Computed values

## normal-density amorphous SiO$_{2}$ generated by bond switching, reaction Si-O + HF → Si-F + H-O of one molecule with one Si-O bond, 3-bond average, typical sites
r2SCAN on r2SCAN+rVV10 geometries results
remark: barely checked against measurements; the glass is a bond-switching model; probably about 0.2 eV too low, to judge by coupled cluster on molecules
energy of the activated complex relative to the free gas and the bare glass: 1.28 eV
E$_{act}$ with respect to the molecule's most favorable state next to the bond: 1.54 eV